We ran r2SCAN on ordered MgSe0.5S0.5(10-10) (space group P3m1) (outermost layer MgSe, subsurface MgS, from the bulk band edges) and found that its valence band maximum below the vacuum level is 6.83 eV.

When vacancy-mediated Rh self-diffusion in NiRh4 (space group I4/m) (path: the easiest that leads in all three directions) is calculated with r2SCAN on a learned potential's paths, the migration energy for three-dimensional diffusion is 1.47 eV.

We ran r2SCAN with HSE06 band edges on interstitial O in CaGe4O9 (space group C2) and found that its trap level Et − Ev (2+/+) is 0.35 eV, its trap depth Ec − Et (2+/+) is 4.82 eV, its trap level Et − Ev (+/0) is 2.11 eV, its trap depth Ec − Et (+/0) is 3.05 eV, its trap level Et − Ev (0/2-) is 2.56 eV and its trap depth Ec − Et (0/2-) is 2.61 eV.

When the (112) surface of Sr2Cu3O4Br2 (space group I4/mmm) (ending in Cu2O2 over Sr, from the bulk band edges) is calculated with r2SCAN, the EA is 4.35 eV.

When beta-CoGa(110) (outermost layer CoGa, subsurface CoGa) is calculated with r2SCAN, the surface formation energy is 1.60 J/m².

We ran HSE06 on Mg(i) migration in β-Ga2O3 (doubly positive) and found that its migration energy (Em) parallel to [0 1 0] is 0.65 eV.

We ran HSE06 on F(O)-O(i) in ordered Hf0.5Zr0.5O2 (space group Pc) (an ordered alloy) (remark: F_O–O_i(-1) has rearranged away from the named sites) and found that its binding energy (> 0 is attractive) for EF at midgap is 0.98 eV.

When Mg6In5Sn(100) (space group Immm) (outermost layer Mg6In5Sn, subsurface Mg6In5Sn) is calculated with r2SCAN, the mean of the two principal surface stresses (tension positive) is 1.6 N/m.

We ran r2SCAN+rVV10 on inverse perovskite La3InN(110) (outermost layer a half-occupied layer of La, subsurface LaInN) and found that its outward displacement of the outermost La atoms relative to the slab centre is -0.34 angstrom.

When N(As) in CdAs2 (space group I4122) (in the growth that favours it most) is calculated with r2SCAN+rVV10 with HSE06 band edges, the defect formation energy at the valence band maximum (q = +2) is 2.79 eV, the defect formation energy at the valence band maximum (q = +1) is 2.64 eV, the defect formation energy at the valence band maximum (q = 0) is 2.54 eV, the defect formation energy at the valence band maximum (q = -1) is 4.13 eV and the defect formation energy at the valence band maximum (q = -2) is 5.41 eV.

We ran r2SCAN on LaCr2Si2C(001) (space group P4/mmm) (outermost layer a half-occupied layer of La, subsurface Si) and found that its surface formation energy is 1.48 J/m².

When the (110) surface of CaB4O7 (space group Pmn21) (ending in BO over 2 O, from the bulk band edges) is calculated with HSE06, the EA is -0.48 eV.

When the (110) surface of Cr2GeS4 (space group Fd-3m) (ending in half a plane of Cr over S) is calculated with r2SCAN, the E_vac − EF is 5.00 eV.

When O and Se on each other's sites in (VO)2(SeO3)3 (space group P21/c) (charge: 0) is calculated with r2SCAN (remark: ends as another defect, in which an exchanged atom lies far from the site that it was given), the energy required to interchange two atoms on nearby lattice sites is 3.88 eV.

We ran DD-RSH-CAM on V(Te) in ordered Hg0.25Cd0.75Te (space group P-43m) (remark: further charges may be stable) and found that its trap level Et − Ev (2+/0) is 0.81 eV and its trap depth Ec − Et (2+/0) is 0.63 eV.

When the (001) surface of Ca2GaMoO6 (space group P21/c) (ending in Ca2O2 over 2 O, from the bulk band edges) is calculated with HSE06, the valence band maximum below the vacuum level is 3.24 eV.

We ran r2SCAN with HSE06 band edges on O(i) in hexagonal InGaO3 (space group P63/mmc) (in the growth that favours it most) and found that its formation energy ΔEf with the Fermi level at the center of the bandgap is 3.51 eV.

We ran HSE06 on N on O's site in beta-K2CO3 (space group C2/c) (site 8f at 0.17 0.4 0.69) and found that its trap level Et − Ev (0/-) is 3.40 eV and its trap depth Ec − Et (0/-) is 2.40 eV.

When NiMnO2F2(100) (space group P2/c) (outermost layer a half-occupied layer of F, subsurface a half-occupied layer of Ni, a half-occupied layer of F and O) is calculated with r2SCAN+U, the occupied surface-state level above the bulk VBM is 0.17 eV, the unoccupied surface-state depth (Ec − Ess) is 0.17 eV and the mean of the two principal surface stresses (tension positive) is -0.9 N/m.

When Sb2S(0001) (space group P-3m1) (outermost layer Sb, subsurface Sb and S) is calculated with r2SCAN+rVV10, the outward displacement of the outermost Sb atoms relative to the slab centre is 0.03 angstrom.

When Li(Zn)-N(O) in wurtzite ZnO (space group P63mc) is calculated with PBE0 (remark: the host may rearrange around Li_Zn–N_O(+2); Li_Zn probably holds its hole too weakly here; the host may rearrange around N_O(+3)), the binding energy (> 0 is attractive) for Li(Zn)^{-} + N(O)^{3+} ⇌ (Li(Zn)-N(O))^{2+} is 2.26 eV.

When F on O's site in BaLa2O4 (space group Pnma) (site 4c at 0.07 0.25 0.58, in the growth that favours it most) is calculated with r2SCAN with HSE06 band edges (remark: further charges may be stable), the formation energy ΔEf with the Fermi level at the center of the bandgap is -1.19 eV.

When As vacancy in ZnGa4As4S (space group R3m) (site 3a at 0 0 0.95, in the growth that favours it most) is calculated with r2SCAN with HSE06 band edges (remark: further charges may be stable), the defect formation energy at the valence band maximum (q = +3) is 1.73 eV, the defect formation energy at the valence band maximum (q = +2) is 1.93 eV, the defect formation energy at the valence band maximum (q = +1) is 1.88 eV, the defect formation energy at the valence band maximum (q = 0) is 2.69 eV and the defect formation energy at the valence band maximum (q = -1) is 3.22 eV.

We ran HSE06 on a random alloy of Cd0.25Zn0.75GeAs2 (space group I-42d) and found that its gap from the valence-band maximum to the conduction-band edge at zone-boundary k = (0.5, 0.5, 0) is 1.30 eV.